DFT results

formula & symmetry & functional & D(E) averaged from about 0.2 eV below to about 0.2 eV above E$_F$ [states/eV per atom] \\
\hline
RhCu4Al3 & P3m1 & MS2 & 0.343 \\